Calculated properties

CoIrNi6Ge4Si4 (Pm) by DFT (PBE) → average distance from Co to its 10 nearest neighbors 2.526 Å, average distance from Ir to its 10 nearest neighbors 2.599 Å